* α-cristobalite SiO2(101) terminated by 4.9 non-geminal single silanol groups per nm², reaction O-AlMeCl* + H2O + H2O → O-AlCl(OH)* + CH4 + H2O (co-reactant's ligand exchange; following O-H* + AlMe2Cl → O-AlMeCl* + CH4; the grafted Al is bonded to one O and one OH of the surface), 1.63 nm² simulation cell: HSE06-D3(BJ)//r²SCAN+rVV10 (remark: not checked against measurements) energy of co-adsorbing both molecules ahead of reaction (negative when bound) -1.69 eV, energy of reaction between isolated reactants and isolated products -0.68 eV, reaction energy at the most stable site found, from separated reactants to separated products -1.51 eV, reaction energy ΔE, separated reactants → adsorbed products (before desorption) -2.39 eV, total desorption energy for the two gaseous byproducts 1.71 eV
* amorphous Al2O3 with 7.2 OH per nm²: PBEsol ΔSCF on r²SCAN+rVV10 geometries (remark: one small patch, and a learned potential made the glass; the surface is metastable, as it has a lower form; its calibration, in a metal, may not carry over) interior Al 2p3/2 XPS peak position (ca. 5 Å deep) on a vacuum-referenced binding-energy scale calibrated with one measured line 78.93 eV
* reaction Ti(N(CH3)2)2(Cp)* → Ti(N(CH3)2)(Cp)* + N(CH3)2* on Al-terminated Al3Ti(110): optB88-vdW//rev-vdW-DF2 (remark: the same calculation in rev-vdW-DF2 missed its lab check) transition-state energy relative to the adsorbed reactant 0.55 eV
* the gas-phase abstraction Ir(EtCp)(cod) + OH → Ir(cyclo[C(CH2CH2)CHCHCHCH])(cod) + H2O, cod: 1,5-cyclooctadiene: PBE0-D3(BJ)//ωB97X-D3(BJ) (remark: the same calculation in ωB97M-V missed its lab check on activation energies) doublet TS enthalpy relative to isolated reactants (T = 298 K) -29.7 kJ mol⁻¹
* pristine W(110), reaction SiMe2Cl2 → SiC2H6* + Cl* + Cl* (SiMe2Cl2 = dichlorodimethylsilane), 1.13 nm² periodic slab model: RPBE//r²SCAN+rVV10 (remark: r2SCAN+rVV10 missed its lab check on barriers) activation barrier relative to the adsorbed state 0.56 eV, TS energy relative to separated reactants 0.96 eV
* gas-phase reaction SiI3N(CH3)2 → SiIN(CH3)2 + I2: transition-state theory on ωB97M-V//PBE0-D3(BJ) with Lindemann falloff (remark: this method missed its lab check on main-group rates; the program warned about an electronic state) log10 of the rate constant in s⁻¹ at 300 °C in 100 Pa of N2 -12.4
* acac adlayer on Al/Co-terminated CoAl(110), 1.6 nm² cell, acac: acetylacetonate: rev-vdW-DF2 (remark: not checked against measurements; at best metastable in rev-vdW-DF2) Ē_f per adsorbate (θ = 2.5 nm⁻², zero of energy: CH4(g), H2O(g), H2(g)) 3.67 eV
* silicon, Mo substitutional (MoSi), charge -1, spin 1/2, about D2d symmetry, nucleus: Mo with 4 Si at 2.41 Å, part of the defect and with the most spin: r²SCAN on HSE06 geometries atomic spin population (Voronoi partitioning) 1.043 electrons
* (111) surface of cubic bixbyite In2O3, initially clean, following adsorption of 6.8 HCl nm⁻², in-plane supercell area: 1.78 nm2: rev-vdW-DF2//r²SCAN+rVV10 (remark: a rebuilt layer, which a real surface needn't reach) ΔV_vac relative to the unmodified surface, referenced to the bulk-like potential in the slab interior 1.28 eV
* cyclo-[C(C(CH)(CH3))CHCHC(CH3)(O)CHCH] on Ru(10-11): RPBE//rev-vdW-DF2 (remark: the same calculation in rev-vdW-DF2 missed its lab check) formation energy relative to CH4(g), H2O(g) and H2(g) 11.36 eV
* the aqueous oxidation of the In-Sb bond of In(OH)2(H2O)-SbH2 (a cluster model of InSb) by H2O2, 3 further explicit waters, etchant at 1 mol/L, multistep oxidation: ωB97M-V/C-PCM//B3LYP-D4 (remark: this method missed its lab check; includes the metal's uptake of water; the metal may hold too few waters) complexation free energy at 25 °C (reactant complex minus separated reactants) -17.0 kJ mol⁻¹, free energy of activation from the separated reactants to the first transition state at 25 °C (In–O bond formation with 2 hydrogen transfers) 12.8 kJ mol⁻¹, G_rel of the intermediate after coordination of a new non-water ligand to the metal and before bond cleavage (25 °C, reference: separated reactants) -22.6 kJ mol⁻¹, relative Gibbs energy of the post-reaction complex (25 °C, separated reactants as zero) -298.0 kJ mol⁻¹
* gas-phase dissociation RhCp(PH3) → RhCp + PH3: ωB97M-V//ωB97X-D3(BJ) (remark: not checked against measurements; a ground state's spin is unsure) energy required to break the bond at T = 0 K 1.39 eV